Calculated properties

At the DFT (r2SCAN) level, an unsupported (100) film with a thickness of 0.63 nm, made of molybdenum in Im-3m, No. 229 (4 ML thick) (remark: magnetic here, unlike the bulk, perhaps spuriously) shows an optimized spacing between layers 1 and 2, counted from the top surface of 1.330 angstrom, an optimized spacing between layers 2 and 3, counted from the top surface of 1.730 angstrom and an optimized spacing between layers 3 and 4, counted from the top surface of 1.330 angstrom.